Q: What does r²SCAN give for monoclinic Ca2Ge3O8 (C2/m, monoclinic)?
A: The electron effective mass mn* (density of states) is 0.40 m0, the effective density of states in the conduction band at 300 K is 6.3e+18 cm⁻³, the energy of the next conduction band above the lowest one is 2.88 eV, the hole effective mass is 4.2 m0, the mh* (DOS) is 9.6 m0 and the effective density of states at the valence band edge at 300 K is 7.5e+20 cm⁻³.